At the HSE06+D3(BJ) level, Al3PAs2 (P3m1) shows a theoretical band gap of 2.08 eV.